Calculated properties

## YLuSe2F2 in R-3m, (11-20) surface, 6.1 Å film
HSE06 results
calculated band gap: 3.0 eV

## rhombohedral Hg4ZnS5 in R3m, #160
MACE-MPA-0 (machine-learned potential) results
Hill shear modulus: 16.26 GPa
Hill Young's modulus EH: 44.04 GPa
elastic constant C11: 75.25 GPa
elastic constant C12: 37.37 GPa
elastic constant C13: 34.82 GPa
elastic constant C33: 91.37 GPa